DFT results

r²SCAN+rVV10 predicts that the AbBcA BaCcB to AbBcA CbAaC sliding transition in a bilayer of α-In2Se3-type Al2Te3 with the fourfold sides outward (stacking sequence read from the bottom up, capital letters denote anions) (remark: this method missed its lab check) has a shear DW width (FK model) of 4.37 nm.